compound & space group & method & result \\
\hline
rhombohedral scandium niobium oxide (Sc6NbO12) & No. 148 & r²SCAN & mean Bader charge (Sc) 2.11 e; mean Bader charge (Nb) 2.90 e; mean Bader charge (O) -1.30 e \\
triclinic K2U3Te4O18 & No. 2 & r²SCAN & mean Bader charge (K) 0.89 e; mean Bader charge (U) 3.06 e; mean Bader charge (Te) 2.43 e; mean Bader charge (O) -1.15 e \\
monoclinic MgGa6Sn2 intermetallic & No. 12 & r²SCAN & mean Bader charge (Mg) 1.54 e; mean Bader charge (Ga) -0.17 e; mean Bader charge (Sn) -0.25 e \\
cubic magnesium titanium nitride (MgTi3N) & No. 221 & r²SCAN & mean Bader charge (Mg) 1.44 e; mean Bader charge (Ti) 0.30 e; mean Bader charge (N) -2.35 e \\
tetragonal thallium gold bromide (Tl3Au2Br7) & No. 139 & r2SCAN+rVV10 & mean Bader charge (Tl) 0.75 e; mean Bader charge (Au) 0.42 e; mean Bader charge (Br) -0.44 e \\
CsPaAt6 & R-3m & r2SCAN+rVV10 & mean Bader charge (Cs) 0.84 e; mean Bader charge (Pa) 1.97 e; mean Bader charge (At) -0.47 e \\
monoclinic lead chromium sulfide (PbCr5S8) & No. 12 & r²SCAN & mean Bader charge (Pb) 0.76 e; mean Bader charge (Cr) 1.39 e; mean Bader charge (S) -0.96 e \\
monoclinic Zr2Pt4Zn3 intermetallic & No. 12 & r²SCAN & mean Bader charge (Zr) 1.79 e; mean Bader charge (Pt) -1.11 e; mean Bader charge (Zn) 0.28 e \\
cubic TiTaMnCo intermetallic & No. 216 & r²SCAN & mean Bader charge (Ti) 1.33 e; mean Bader charge (Ta) 0.66 e; mean Bader charge (Mn) -0.95 e; mean Bader charge (Co) -1.04 e \\
monoclinic LaPd9Zn3 intermetallic & No. 12 & r²SCAN & mean Bader charge (La) 1.67 e; mean Bader charge (Pd) -0.32 e; mean Bader charge (Zn) 0.41 e \\
monoclinic LaMg9Ga3 intermetallic & No. 12 & r²SCAN & mean Bader charge (La) 1.04 e; mean Bader charge (Mg) 1.08 e; mean Bader charge (Ga) -3.29 e \\
monoclinic Y2AuAl2 intermetallic & No. 12 & r²SCAN & mean Bader charge (Y) 1.60 e; mean Bader charge (Au) -2.81 e; mean Bader charge (Al) -0.19 e \\
hexagonal Mg3RhIr2In3 intermetallic & No. 189 & r²SCAN & mean Bader charge (Mg) 1.60 e; mean Bader charge (Rh) -1.24 e; mean Bader charge (Ir) -1.99 e; mean Bader charge (In) 0.14 e \\
hexagonal barium aluminum antimonide (Ba5Al5Sb) & No. 187 & r²SCAN & mean Bader charge (Ba) 1.08 e; mean Bader charge (Al) -0.69 e; mean Bader charge (Sb) -1.93 e \\
tetragonal ordered Cd0.5Zn0.5SiP2 & No. 82 & r²SCAN & mean Bader charge (Cd) 0.62 e; mean Bader charge (Zn) 0.69 e; mean Bader charge (Si) 2.12 e; mean Bader charge (P) -1.39 e \\
tetragonal MnPt2Au intermetallic & No. 123 & r²SCAN & mean Bader charge (Mn) 1.12 e; mean Bader charge (Pt) -0.43 e; mean Bader charge (Au) -0.27 e \\